Computed values

MgO in Fm-3m, Rh on Mg's site, charge -1, spin 1, about Oh symmetry, nucleus: Mg with 6 O at 1.97 to 2.12 Å, 4.25 Å from the atom with the most spin, mean of 6 alike | PBEsol on HSE06 geometries | ²⁵Mg NQCC: -6.31 MHz | integrated spin magnetization in the atom's Voronoi volume: 0.007 electrons
wurtzite AlN, C$_{N}$–Mg$_{Al}$ complex, charge 0, spin 1, about Cs symmetry, nucleus: Mg with 3 N at 1.99 Å and 1 C at 2.24 Å, part of the defect, 2.24 Å from the atom with the most spin | DD-PBE0 on HSE06 geometries (remark: the ground state is unsure) | ²⁵Mg NQCC: 20.2 MHz | integrated spin magnetization in the atom's Voronoi volume: 0.061 electrons
wurtzite GaN in P63mc, Mg on Ga's site next to Mn on Ga's site, charge 0, spin 3/2, about Cs symmetry, nucleus: Mg with 4 N at 2.02 to 2.12 Å, part of the defect, 3.18 Å from the atom with the most spin | HSE | ²⁵Mg NQCC: 7.10 MHz | quadrupolar asymmetry parameter η$_{Q}$: 0.45 | integrated spin magnetization in the atom's Voronoi volume: 0.003 electrons | PAW-sphere s spin population of the atom: 0.001 electrons | local p-channel spin population (PAW-sphere projection): 0.001 electrons
β-Ga2O3 in C2/m, Cl on O's site next to Mg on Ga's site, charge +1, spin 1/2, on the O site with 3 Ga at a mean 1.91 Å and the Ga site with 6 O at a mean 2.00 Å, about C1 symmetry, nucleus: Mg with 5 O at 1.95 to 2.17 Å and 1 Cl at 2.40 Å, part of the defect, 2.17 Å from the atom with the most spin | PBEsol on HSE06 geometries (remark: the sign means little, as η is near 1) | ²⁵Mg NQCC: 6.97 MHz
ferroelectric orthorhombic HfO$_{2}$, Mg$_{Hf}$–Si$_{Hf}$ complex, charge -1, spin 1/2, about C1 symmetry, nucleus: Mg with 6 O at 2.03 to 2.40 Å, part of the defect, 2.84 Å from the atom with the most spin | r²SCAN on HSE06 geometries (remark: this charge is never the stable one; the electron may be partly the host's own) | ²⁵Mg NQCC: -6.10 MHz | integrated spin magnetization in the atom's Voronoi volume: 0.000 electrons
zincblende GaP, Cd$_{Ga}$–Mg$_{Ga}$ complex, charge -1, spin 1/2, about Cs symmetry, nucleus: Mg with 4 P at 2.45 to 2.49 Å, part of the defect, 2.49 Å from the atom with the most spin | DD-PBE0 on HSE06 geometries | ²⁵Mg NQCC: 5.13 MHz | integrated spin magnetization in the atom's Voronoi volume: 0.026 electrons
InGaZnO$_{4}$ in P2/m, Li$_{Zn}$–Mg$_{Zn}$ complex, Ga and Zn ordered in rows, charge +1, spin 1, about Cs symmetry, nucleus: Mg with 5 O at 1.97 to 2.17 Å, part of the defect, 4.11 Å from the atom with the most spin | r²SCAN on HSE06 geometries | ²⁵Mg NQCC: -2.09 MHz | integrated spin magnetization in the atom's Voronoi volume: 0.000 electrons
c-Si, point defect Mg$_{i}$, charge +1, spin 1/2, about Td symmetry, nucleus: Mg with 10 Si at 2.50 to 2.78 Å, part of the defect and with the most spin | DD-PBE0 on HSE06 geometries (remark: probably depends on the cell's size; sensitive to the k-mesh) | ²⁵Mg NQCC: 0.00 MHz | integrated spin magnetization in the atom's Voronoi volume: 0.094 electrons
4H-SiC, Mg$_{Si}$–S$_{C}$ complex, 4H polytype, charge +1, spin 1/2, on the quasi-cubic site of C and the quasi-cubic site of Si, about C1 symmetry, nucleus: Mg with 4 C at 2.02 to 2.57 Å and 1 S at 2.36 Å, part of the defect, 2.1 Å from the atom with the most spin | HSE | ²⁵Mg NQCC: -20.3 MHz | quadrupolar asymmetry parameter η$_{Q}$: 0.69 | integrated spin magnetization in the atom's Voronoi volume: 0.050 electrons | PAW-sphere s spin population of the atom: -0.003 electrons | local p-channel spin population (PAW-sphere projection): 0.020 electrons | d-orbital spin population in the atom's PAW sphere: 0.007 electrons
monoclinic ZrO2 in P21/c, Hf on Zr's site next to Mg on Zr's site, charge -1, spin 1/2, about C1 symmetry, nucleus: Mg with 6 O at 2.02 to 2.24 Å, part of the defect, 2.18 Å from the atom with the most spin | DD-PBE0 on HSE06 geometries (remark: this charge is never the stable one) | ²⁵Mg NQCC: 4.90 MHz | integrated spin magnetization in the atom's Voronoi volume: -0.004 electrons
bixbyite In$_{2}$O$_{3}$ in Ia-3, Al$_{In}$–Mg$_{In}$ complex, charge 0, spin 1/2, on the In site with 6 O at a mean 2.18 Å and the In site with 6 O at a mean 2.19 Å, about C1 symmetry, nucleus: Mg with 5 O at 2.01 to 2.28 Å, part of the defect, 2.6 Å from the atom with the most spin | r²SCAN on HSE06 geometries (remark: a lower, rearranged state exists) | ²⁵Mg NQCC: -8.10 MHz | integrated spin magnetization in the atom's Voronoi volume: -0.004 electrons
rutile TiO$_{2}$ in P4$_{2}$/mnm, Mg$_{Ti}$–V$_{O}$ complex, charge -1, spin 1/2, about C1 symmetry, nucleus: Mg with 5 O at 1.95 to 2.04 Å, part of the defect, 3.38 Å from the atom with the most spin | HSE | ²⁵Mg NQCC: 11.6 MHz | quadrupolar asymmetry parameter η$_{Q}$: 0.43 | integrated spin magnetization in the atom's Voronoi volume: 0.000 electrons
corundum (Al$_{2}$O$_{3}$), Mg$_{Al}$–Zn$_{Al}$ complex, charge +1, spin 3/2, about C1 symmetry, nucleus: Mg with 6 O at 1.93 to 2.33 Å, part of the defect, 2.33 Å from the atom with the most spin | HSE | ²⁵Mg NQCC: 12.3 MHz | quadrupolar asymmetry parameter η$_{Q}$: 0.11 | integrated spin magnetization in the atom's Voronoi volume: 0.005 electrons | PAW-sphere s spin population of the atom: -0.001 electrons | d-orbital spin population in the atom's PAW sphere: 0.002 electrons
β-Si$_{3}$N$_{4}$, C$_{N}$–Mg$_{Si}$ complex, charge 0, spin 1/2, on the N site with 3 Si at a mean 1.73 Å, about C1 symmetry, nucleus: Mg with 3 N at 1.90 to 1.92 Å and 1 C at 2.27 Å, part of the defect, 2.27 Å from the atom with the most spin | DD-PBE0 on HSE06 geometries | ²⁵Mg NQCC: 23.9 MHz | integrated spin magnetization in the atom's Voronoi volume: 0.054 electrons
c-BN, C$_{B}$–Mg$_{B}$ complex, charge +1, spin 1/2, about Cs symmetry, nucleus: Mg with 4 N at 1.83 to 1.85 Å, part of the defect, 1.85 Å from the atom with the most spin | PBEsol on HSE06 geometries | ²⁵Mg NQCC: 7.71 MHz | integrated spin magnetization in the atom's Voronoi volume: 0.022 electrons